Computed values

ωB97M-V//ωB97X-D3(BJ) run on gaseous MnCp(CO)(SMe2), name: carbonyl(cyclopentadienyl)(dimethyl sulfide)manganese finished: Mn 3d contribution to the orbital from which the electron is removed in vertical ionisation = 69 %, C 2p contribution to the orbital from which the electron is removed in vertical ionisation = 18 %, O 2p contribution to the orbital from which the electron is removed in vertical ionisation = 11 %, RMS radius of the orbital vacated by vertical ionization = 1.4 Å